{"formula": "*RuCl4 → *RuCl3 + *Cl on C2H5*-precovered Ru(0001), 4.9 C2H5* nm⁻²", "case": "periodic surface cell of 1.02 square nanometres", "xc": "RPBE//rev-vdW-DF2", "remark": "the layer rearranges into a higher form than its reference, and a lower one may exist; the layer has a lower arrangement that the search missed; the barrier may be too high, as the path starts above the reactants' lowest state; the search may have missed a lower arrangement of the layer", "activation energy from the adsorbed reactant [eV]": 0.96}
{"formula": "formation of Rh(CH2CHCH2)(CO)* and CO* from Rh(CH2CHCH2)(CO)2* on rhodium (211) precovered with CH2CHCH2 at an areal density of 1.9 × 10¹⁴ cm⁻²", "case": "periodic surface cell of 1.07 square nanometres", "xc": "RPBE//rev-vdW-DF2", "remark": "the layer rearranges into a higher form than its reference, and a lower one may exist", "activation energy from the adsorbed reactant [eV]": 0.23, "transition-state energy relative to the gas-phase reactant [eV]": -0.71, "change in apparent activation energy relative to the clean surface, both measured from the gas phase [eV]": 1.54}
{"formula": "*(CH3)2NNH2 → *CH3N(CH2)NH2 + *H on PF3*-precovered Ir(111), 2.9 PF3* nm⁻²", "case": "periodic surface cell of 1.03 square nanometres", "xc": "RPBE//rev-vdW-DF2", "activation energy from the adsorbed reactant [eV]": 1.05, "change in apparent activation energy relative to the clean surface, both measured from the gas phase [eV]": 0.44}
{"formula": "reaction Al(EtCp)I2* → AlI2* + (EtCp)* on Al-terminated Ni2Al3(10-11)", "xc": "RPBE//rev-vdW-DF2", "remark": "an adsorbate's ring lies on the surface, and has nearly left its metal", "activation energy from the adsorbed reactant [eV]": 0.63}
{"formula": "reaction Al(N(CH3)2)I2* → AlI2* + N(CH3)2* on Al/Cu-terminated θ-CuAl2(101)", "xc": "rev-vdW-DF2", "remark": "this method missed its lab check", "activation energy from the adsorbed reactant [eV]": 0.63, "transition-state energy relative to the gas-phase reactant [eV]": -1.68}
{"formula": "bond scission of adsorbed MoO(OH)I2 that gives MoO2I2* and H* on molybdenum (111)", "xc": "RPBE//rev-vdW-DF2", "activation energy from the adsorbed reactant [eV]": 1.23}
{"formula": "SiH2I2* → SiH2I* + I* on CoSi2(111), Si-terminated, 3.4 acac nm⁻² precoverage", "case": "1.49 nm² cell, acac: acetylacetonate", "xc": "rev-vdW-DF2", "remark": "this method missed its lab check on clean surfaces' barriers; the surface itself rearranges; the layer rearranges into a lower form than its reference; the layer has a lower arrangement that the search missed; counts from the reactant's rearranged layer; the top may be too high, as its layer is in a higher form than the reactant's; the barrier may be too low, as DFT didn't follow the whole path; a lower path may have been missed", "activation energy from the adsorbed reactant [eV]": 0.74}